Computed values

Formula & Symmetry & Case & Theory & Ionization potential [eV] \\
\hline
Ti$_{2}$Sr$_{2}$As$_{2}$OF$_{2}$(1 0 1) surface & I4/mmm & outermost layer Sr, subsurface F, from the bulk band edges & DFT-r2SCAN & 2.80 \\
Ba4RuIr2O10 & Cmc21 & (010) surface, ending in 2 O over 2 Ba and RuIrO2, from the bulk band edges & DFT-r2SCAN & 2.58 \\
HfPtBa$_{2}$O$_{6}$(1 0 0) surface & Fm$\bar{3}$m & outermost layer Ba$_{2}$O$_{2}$, subsurface PtHfO$_{4}$, from the bulk band edges & DFT-r2SCAN & 2.89 \\
Mn$_{2}$BaAs$_{2}$(1 0 3) surface & I4/mmm & outermost layer Mn, subsurface As, from the bulk band edges & DFT-HSE06 & 3.98 \\
K$_{3}$BAs$_{2}$(1 1 $\bar{1}$) surface & C2/c & outermost layer K, subsurface As, from the bulk band edges & r2SCAN+rVV10 & 3.18 \\
V$_{2}$Cu$_{2}$O$_{7}$(1 1 0) surface & Fdd2 & outermost layer 3 O (out of CuVO$_{4}$), subsurface CuVO (out of CuVO$_{4}$) and V, from the bulk band edges & DFT-r2SCAN & 7.75 \\
Sr3ScCrO6 & R-3c & (10-11) surface, ending in half a plane of Cr over O, from the bulk band edges & DFT-HSE06 & 4.64 \\
cubic ZrO$_{2}$(2 1 1) surface & Fm$\bar{3}$m & outermost layer O (out of ZrO$_{2}$), subsurface ZrO (out of ZrO$_{2}$) and ZrO$_{2}$, from the bulk band edges & DFT-r2SCAN & 7.91 \\
WCa$_{2}$O$_{5}$(2 0 $\bar{1}$) surface & C2 & outermost layer Ca, subsurface O, from the bulk band edges & DFT-r2SCAN & 5.55 \\
MnSb$_{2}$F$_{12}$(0 1 0) surface & P$\bar{1}$ & outermost layer half a layer of F, subsurface Sb, half a layer of F and Mn, from the bulk band edges & DFT-HSE06 & 10.44 \\
Bi$_{2}$CaSr$_{2}$(0001) surface & P$\bar{3}$m1 & outermost layer Sr, subsurface Bi, from the bulk band edges & r2SCAN+rVV10 & 2.91 \\
SnAg$_{2}$Te$_{2}$S(1 1 0) surface & Cmc2$_{1}$ & outermost layer SnTeS, subsurface Ag, from the bulk band edges & DFT-HSE06 & 5.50 \\
Ba3IrO6 & C2/m & (11-1) surface, ending in O over BaIrO2, from the bulk band edges & DFT-r2SCAN & 3.80 \\
SnF$_{4}$(1 0 1) surface & I4$_{1}$/amd & outermost layer F, subsurface F and 2 F, from the bulk band edges & DFT-HSE06 & 12.15 \\
RhScMgO$_{4}$(1 0 1) surface & Imma & outermost layer half a layer of Sc, subsurface Mg, from the bulk band edges & DFT-r2SCAN & 3.21 \\
Ga$_{10}$Ba$_{3}$GeO$_{20}$(1 0 0) surface & C2/m & outermost layer 2 O, subsurface Ba, from the bulk band edges & DFT-r2SCAN & 5.76 \\
Ga$_{2}$SrS$_{4}$(0 1 1) surface & Cccm & outermost layer 2 S, subsurface Ga, from the bulk band edges & DFT-HSE06 & 7.07 \\
Ni$_{5}$Sr$_{6}$O$_{15}$(10$\bar{1}$1) surface & R32 & outermost layer O, subsurface SrO, from the bulk band edges & r2SCAN+U & 4.77 \\
ScYO$_{3}$(11$\bar{2}$0) surface & P6$_{3}$cm & outermost layer Sc$_{3}$O$_{6}$, subsurface Y$_{6}$O$_{6}$, from the bulk band edges & DFT-r2SCAN & 5.84 \\
Rh$_{3}$Ca$_{2}$O$_{8}$(1 1 0) surface & C2/m & outermost layer O, subsurface O and Ca, from the bulk band edges & DFT-HSE06 & 6.08 \\
Ca2V2O7 & C2/m & (110) surface, ending in 2 O over Ca, from the bulk band edges & DFT-HSE06 & 7.93 \\
CrKP$_{2}$S$_{7}$(0 0 1) surface & C2 & outermost layer half a layer of K, subsurface S, from the bulk band edges & DFT-HSE06 & 5.75 \\
BiSbO$_{3}$(0 1 0) surface & Pnnm & outermost layer Bi, subsurface O, from the bulk band edges & DFT-HSE06 & 5.36 \\
chalcopyrite-type SnZnSb$_{2}$(1 0 1) surface & - & outermost layer half a layer of Sb, subsurface Zn, from the bulk band edges & r2SCAN+rVV10 & 4.35 \\
ScNiON(0 0 1) surface & P4/mmm & outermost layer ScN, subsurface NiO, from the bulk band edges & DFT-r2SCAN & 3.53 \\
IrY$_{2}$O$_{6}$(0 1 0) surface & P2$_{1}$/c & outermost layer O, subsurface O and Y, from the bulk band edges & DFT-r2SCAN & 6.16 \\
RhSrF$_{6}$(1 $\bar{1}$ 0) surface & P$\bar{1}$ & outermost layer F, subsurface F and F, from the bulk band edges & DFT-r2SCAN & 8.09 \\
Sr$_{2}$SiS$_{4}$(0 0 1) surface & P2$_{1}$/m & outermost layer Sr, subsurface S, from the bulk band edges & DFT-HSE06 & 4.87 \\
AuLaO$_{3}$(1 1 0) surface & Pbcm & outermost layer 2 O, subsurface La, from the bulk band edges & DFT-HSE06 & 5.63 \\
AlGaN$_{2}$(1 0 0) surface & Pmc2$_{1}$ & outermost layer AlN, subsurface GaN, from the bulk band edges & DFT-r2SCAN & 6.04 \\
MgCaBaF$_{6}$(10$\bar{1}$0) surface & P$\bar{3}$1c & outermost layer Mg (out of CaMg), subsurface 2 F, 2 F, Ca (out of CaMg) and 2 F, from the bulk band edges & DFT-r2SCAN & 8.76 \\
VTiO$_{4}$(0 1 0) surface & Cm & outermost layer VTiO4, subsurface VTiO4, from the bulk band edges & DFT-HSE06 & 6.95 \\